| Compound | Case | Method | Nearest-neighbor Si-O distance (charge state +1) [angstrom] | Displacement of Si from the lattice site in charge state +1 [angstrom] |
|---|---|---|---|---|
| ferroelectric strontium bismuth tantalate | Si_Bi defect | r²SCAN | 1.64 | 1.80 |